Computed values

## SnB2S4 (Cccm), electrons
HSE06 with spin–orbit coupling results
S at carrier concentration 1e+18 cm⁻³ and T = 300 K: -556 μV K⁻¹
S at carrier concentration 1e+19 cm⁻³ and T = 300 K: -360 μV K⁻¹
S at carrier concentration 1e+20 cm⁻³ and T = 300 K: -184 μV K⁻¹
S at carrier concentration 1e+21 cm⁻³ and T = 300 K: -74 μV K⁻¹

## Cu2TiS3 (C2/m), hole transport
r²SCAN with spin–orbit coupling results
remark: The undoped crystal's own electrons and holes change the coefficient by 10 μV/K or more up to 10¹⁹ per cm³ at 600 K and up to 10²⁰ at 900 K, and the second set's often at heavier doping and lower temperature too. Those values hang on the gap, and on giving electrons and holes the same relaxation time. r2SCAN usually makes a gap too narrow. HSE06 gives these bands a gap of 1.03 eV
S at carrier concentration 1e+18 cm⁻³ and T = 600 K: 68 μV K⁻¹
S at carrier concentration 1e+19 cm⁻³ and T = 600 K: 319 μV K⁻¹
S at carrier concentration 1e+20 cm⁻³ and T = 600 K: 312 μV K⁻¹
S at carrier concentration 1e+21 cm⁻³ and T = 600 K: 144 μV K⁻¹

## ordered Hf0.5Ti0.5O2 (I41/a), CB electrons
r²SCAN with spin–orbit coupling results
S at carrier concentration 1e+18 cm⁻³ and T = 900 K: -849 μV K⁻¹
S at carrier concentration 1e+19 cm⁻³ and T = 900 K: -650 μV K⁻¹
S at carrier concentration 1e+20 cm⁻³ and T = 900 K: -452 μV K⁻¹
S at carrier concentration 1e+21 cm⁻³ and T = 900 K: -254 μV K⁻¹

## CdGeAsP (Cc)
HSE06 with spin–orbit coupling results
Seebeck coefficient S (undoped, DOS scattering, 600 K): -882 μV K⁻¹
Seebeck coefficient S (undoped, DOS scattering, 900 K): -591 μV K⁻¹

## Pt3Si (Pnma), Pt 4f core level, reference: platinum, in space group 225
r2SCAN results
electron binding energy with the Fermi level taken as zero: 71.77 eV
ΔBE: 0.70 eV
initial-state contribution to the binding energy shift: 0.10 eV
screening contribution to ΔE_B: 0.60 eV

## Mg2FeF6 (P42/mnm)
r²SCAN+U and HSE06 results
ε_∞: 2.07
ionic contribution to the dielectric constant: 3.54
optical index n: 1.44
birefringence: 0.016
electronic zero-frequency reflectivity R(0): 0.032
α_e: 6.37 Å³ per formula unit

## PdIr2F9 (P321)
r2SCAN results
vibrational contribution to the free energy at 50 K: 52 meV/atom
vibrational contribution to the free energy at 100 K: 49 meV/atom
vibrational contribution to the free energy at 200 K: 36 meV/atom
vibrational contribution to the free energy at 298 K: 13 meV/atom
vibrational contribution to the free energy at 600 K: -94 meV/atom
vibrational contribution to the free energy at 1000 K: -293 meV/atom

## α-Rh2As, As 3d XPS peak, reference: arsenic, in space group 166
r2SCAN results
electron binding energy with the Fermi level taken as zero: 41.29 eV
ΔBE: -0.41 eV
initial-state contribution to the binding energy shift: -0.30 eV
screening contribution to ΔE_B: -0.11 eV